1. monoclinic zirconium dioxide, C–Mg defect pair (CO–MgZr), charge +2, on the O site with 3 Zr at 2.05 to 2.16 Å: r2SCAN (remark: such values missed their lab check) initial-state O 1s binding-energy shift from the perfect crystal (one atom 4.1 Å from the defect's centre) 0.77 eV
2. monoclinic hafnia, F–F defect pair (FO–FO), charge -2, on the O site with 3 Hf at 2.04 to 2.14 Å: r2SCAN (remark: such values missed their lab check) initial-state O 1s binding-energy shift from the perfect crystal (one atom 2.3 Å from the defect's centre) -0.12 eV, initial-state O 1s binding-energy shift from the perfect crystal (one atom 2.4 Å from the defect's centre) -0.40 eV, initial-state O 1s binding-energy shift from the perfect crystal (one atom 2.7 Å from the defect's centre) -0.43 eV, initial-state O 1s binding-energy shift from the perfect crystal (one atom 2.9 Å from the defect's centre) -0.26 eV, initial-state O 1s binding-energy shift from the perfect crystal (one atom 3.2 Å from the defect's centre) -0.32 eV, initial-state O 1s binding-energy shift from the perfect crystal (one atom 3.4 Å from the defect's centre) -0.66 eV